DFT results

optB88-vdW//rev-vdW-DF2 gives the reaction HCOOH* → HCO* + OH* on Ru(10-15) precovered with 2.4 Me-amd per nm² (1.69 nm² cell, Me-amd: N,N'-dimethylacetamidinate) (remark: the same calculation in rev-vdW-DF2 missed its lab check on clean surfaces' barriers; an adsorbed state may be short-lived) a reverse activation barrier from the separately adsorbed products of 1.08 eV.

RPBE on r²SCAN geometries gives Fe on N's site in ZrN (Fm-3m) (remark: not checked against measurements) a solution energy (against bulk Fe and N2) of 5.38 eV.

PBEsol on HSE06 geometries predicts that Os on Zr's site in monoclinic ZrO2 (P21/c) (charge +1, spin 3/2, about C1 symmetry, nucleus: O with 1 Os at 1.94 Å and 2 Zr at 2.12 to 2.13 Å, 1.94 Å from the atom with the most spin) has an isotropic ¹⁷O hyperfine coupling a of -2.21 MHz, an axial ¹⁷O hyperfine coupling b (A∥ = a + 2b) of -3.68 MHz, a quadrupole coupling eQVzz/h of ¹⁷O of -3.55 MHz and a net spin on the atom (in its Voronoi cell) of 0.124 electrons.

DD-r²SCAN predicts that Zr-site La in ordered Hf0.5Zr0.5O2 (Pc, no. 7) (net magnetization 3 μB (q = +2), 2 μB (q = +1)) (remark: the same atoms are lower as another defect; the spin is unsure; the host itself traps this carrier about as well) has a transition level above valence band (+2/+1) of 0.86 eV and a transition level below conduction band (+2/+1) of 5.47 eV.